Computed values

| formula | symmetry | system | functional | remark | formation energy E$_f$ [eV] |
|---|---|---|---|---|---|
| SrCaCu$_{10}$ | P6/mmm | neutral H at an interstitial site, 36-atom cell, μ$_i$ = μ$_i$(pure element) | GGA-PBE | - | 0.2 |
| Ru$_3$Pt | Pm$\bar{3}$m | neutral Ru antisite on the Pt site, Pt-rich limit, 32-atom supercell | PET-OMAD-S (machine-learned potential) | - | -0.1 |
| Na$_3$Cl$_2$Br | I4/mmm | neutral Na vacancy defect (next to 4 Br and 2 Cl), 30-atom cell, μ$_i$ = μ$_i$(pure element) | r²SCAN | - | 5.0 |
| ScInAl$_2$N$_4$ | I$\bar{4}$ | neutral Sc antisite on the In site, 32-atom cell, μ$_i$ = μ$_i$(pure element) | revPBE | doubtful: it includes the strain energy of another functional's geometry | -3.3 |
| NbW2MoS8 | P-6m2 | neutral S vacancy (site 2 of 4), 36-atom cell, from the pure elements | PBE+D3(BJ) | - | 2.9 |
| SnSi$_5$N$_8$ | Pm | neutral N vacancy defect (site 4 of 8), 28-atom cell, μ$_i$ = μ$_i$(pure element) | r²SCAN | - | 3.3 |
| Ti$_2$SiGe | Pmmm | neutral Si vacancy defect, 32-atom cell, μ$_i$ = μ$_i$(pure element) | GGA-PBEsol | - | 2.1 |
| Ge$_4$STe$_3$ | Cm | neutral F at an interstitial site, 32-atom cell, μ$_i$ = μ$_i$(pure element) | rev-vdW-DF2 | doubtful: it includes the strain energy of another functional's geometry | -2.0 |